Calculated properties

ruthenium aluminide (110)–sodium chloride (001) (rock salt type) interface by r2SCAN+rVV10 with HSE06 band edges => Schottky barrier to the conduction band 2.68 eV
film of Sc5Sn3 on SiGe(100) by r2SCAN with HSE06 band edges (remark: this method failed its lab check) => Schottky barrier to the conduction band 0.29 eV, Schottky barrier to the valence band 0.75 eV
C in place of Si at the interface of CoSi2(111) on Si(111), type A, 1.95×10¹⁴ per cm² by r²SCAN (remark: another sort of site lies lower; a lone dopant may differ; an idealized interface; this method failed its lab check) => electron injection barrier at the contact 0.25 eV, barrier height for hole injection from the contact 0.52 eV
film of HfW2 on 3C-SiC(110) by r2SCAN with HSE06 band edges (remark: this method failed its lab check) => Schottky barrier to the conduction band 0.71 eV, Schottky barrier to the valence band 1.51 eV
cubic cobalt disilicide (110) on orthorhombic calcium manganite (001) by r2SCAN+rVV10 with HSE06 band edges (remark: this method failed a lab check: a barrier's change between two metals on one substrate) => Schottky barrier to the conduction band -0.31 eV, Schottky barrier to the valence band 2.22 eV
film of Zr5Si3 on 6H-SiC(0001) by r2SCAN with HSE06 band edges (remark: this method failed its lab check) => Schottky barrier to the conduction band 0.74 eV, Schottky barrier to the valence band 2.17 eV
Ti5Si3 on BP(001) by r2SCAN with HSE06 band edges (remark: this method failed a lab check: a barrier's change between two contacts on one III–V crystal; this method failed a lab check: a barrier's change between two nitrides or other such compounds on Si or Ge) => Schottky barrier to the conduction band 0.86 eV, Schottky barrier to the valence band 1.09 eV
P4/mmm TiAlN2(001) [rock salt (100)] on P63/m LaBr3(10-11) by r2SCAN+rVV10 with HSE06 band edges (remark: this method failed a lab check: a barrier's change between two metals on one substrate) => Schottky barrier to the conduction band 0.59 eV, Schottky barrier to the valence band 3.81 eV
film of vanadium monoboride on 6H-SiC(000-1) by r2SCAN with HSE06 band edges (remark: this method failed its lab check) => Schottky barrier to the conduction band 0.86 eV, Schottky barrier to the valence band 2.04 eV
cubic LuPd(110) on cubic silver oxide (110) by r2SCAN+rVV10 with HSE06 band edges (remark: this method failed a lab check: a barrier's change between two metals on one substrate) => Schottky barrier to the conduction band -0.05 eV, Schottky barrier to the valence band 1.08 eV
ZrB12 on c-BN(001) by r2SCAN with HSE06 band edges (remark: this method failed its lab check) => Schottky barrier to the conduction band 2.71 eV, Schottky barrier to the valence band 3.08 eV
film of ScCu on aluminum arsenide (001) by r2SCAN with HSE06 band edges (remark: this method failed its lab check) => Schottky barrier to the conduction band 0.54 eV, Schottky barrier to the valence band 1.45 eV
Zr3Au on GaP(001) by r2SCAN with HSE06 band edges (remark: this method failed its lab check) => Schottky barrier to the conduction band 0.96 eV, Schottky barrier to the valence band 1.27 eV
amorphous Si0.7Al0.3N1.23 on GaN by r2SCAN with hybrid band edges (remark: a learned potential made the glass; this method failed a lab check: barrier for electrons) => electron injection barrier 1.546 eV
film of Nb3Au2 on germanium(100) by r2SCAN with HSE06 band edges (remark: this method failed its lab check) => Schottky barrier to the conduction band 0.52 eV, Schottky barrier to the valence band 0.13 eV
film of niobium digermanide on InGaAs2(110) by r2SCAN with HSE06 band edges (remark: this method failed a lab check: a barrier's change between two contacts on one III–V crystal; this method failed a lab check: a barrier's change between two nitrides or other such compounds on Si or Ge) => Schottky barrier to the conduction band -0.07 eV, Schottky barrier to the valence band 0.58 eV